| formula | system | theory | sum of Al atomic spin populations [electrons] | sum of Ca atomic spin populations [electrons] | sum of H atomic spin populations [electrons] | sum of N atomic spin populations [electrons] |
|---|---|---|---|---|---|---|
| AlN | nearest-neighbor H_i–Ca_Al pair, q = +1, S = 1/2, approximately C1 symmetry | DD-PBE0 on HSE06 geometries | 0.00 | 0.05 | 0.00 | 0.95 |